Simulation summary

F-modified Al(111) (1.2 F nm⁻² added to the bare surface), recoil ejection of AlF from the surface, entire AlF fragment knocked perpendicularly away from the surface, initially held by 6 Al–Al bonds with its Al atom 1.69 Å lower than the highest atom, lateral cell area 0.83 nm², 0 K; r2SCAN+rVV10 on r2SCAN geometries (remark: the same calculation in r2SCAN missed its lab check on differences between elements' cohesive energies); frozen-atom removal energy (to take neutral AlF far away with every atom frozen) 2.48 eV
N-modified Mo(100) (5.1 N nm⁻² added to the bare surface), recoil ejection of Mo from the surface, Mo launched straight out along the surface normal, 9×Mo-Mo + 2×Mo-N bonds, 0.44 Å under the highest atom, A = 0.79 nm², T = 0 K; r2SCAN+rVV10 on r2SCAN geometries (remark: the same calculation in r2SCAN missed its lab check on differences between elements' cohesive energies); frozen-atom removal energy (to take neutral Mo far away with every atom frozen) 8.03 eV
(-111) surface of monoclinic HfO2, hydroxylated with 2.3 terminal and 2.3 bridging OH groups per nm², after exchange of OH for Br at 0.8 per nm², recoil ejection of Br from the surface, momentum imparted along the outward normal to the topmost atom, Br, held to the surface by 3 Br-Hf bonds, 1.31 nm² surface cell at 0 K; r²SCAN (remark: not checked against measurements); frozen-atom removal energy (to take neutral Br far away with every atom frozen) 5.07 eV
Br-modified Si(100) (8.5 Br atoms/nm² added to the clean p(2×2) buckled-dimer surface), recoil ejection of Br from the surface, primary knock-on atom Br in the topmost position, 1 Br–Si bond to the slab, directed along the normal toward vacuum, 1.18 nm² cell, 0 K; r²SCAN (remark: this method missed its lab check on differences between elements' cohesive energies); frozen-atom removal energy (to take neutral Br far away with every atom frozen) 3.56 eV